Formula, Symmetry, Functional, ρ [g cm⁻³], Average nearest-neighbor distance ⟨dNN⟩ [Å], Lattice parameter a [Å], Unit-cell edge length c [Å], Mean bond length between the Cd site and its 14 nearest neighbours [Å]
Cd1 Ni2 Si1, "P6_3/mmc, #194", DFT (PBEsol), 7.854, 2.406, 3.865, 8.429, 2.857